formula & symmetry & system & method & remark & magnetic moment [Bohr magnetons per atom] \\
\hline
nickel hydride & - & slab model of the (001) surface, about 7 Å thick, with Co for the outermost Ni & AM05 & - & 0.37 \\
W$_{2}$MoCrN$_{4}$ & Cm & - & DFT-HSE06 & - & 0.36 \\
CsVBr$_{3}$(11-20) surface & P6$_{3}$/mmc & 11.2 Å film & DFT-PBEsol & not the ground state & 0.59 \\
MnOF & Pnma & freestanding sheet, 1 layer & r²SCAN+rVV10 & - & 1.33 \\
PrCoMnSi$_{2}$ & I-4m2 & - & DFT-PBEsol & - & 0.11 \\
Mn$_{3}$FeCo$_{4}$B$_{4}$ & Amm2 & - & DFT-PBEsol & - & 0.76 \\
LaFeSi(100) surface & P4/nmm & 6.1 Å film & vdW-DF-C09 & - & 0.32 \\
CoNiSi$_{2}$ & Pmm2 & - & DFT-r2SCAN & - & 0.12 \\
PdNi(10-10) surface & R-3m & 6.1 Å film & PW91 & - & 0.53 \\
Y166 & P6/mmm & - & DFT-PBEsol & - & 0.98 \\
L10 NiFe(110) surface & P4/mmm & 8.7 Å film & DFT-PBEsol & - & 1.68 \\
Cu$_{2}$Al$_{3}$ & - & slab model of the (0001) surface, about 10 Å thick, with Co for the outermost Al & DFT-PBEsol & - & 0.32 \\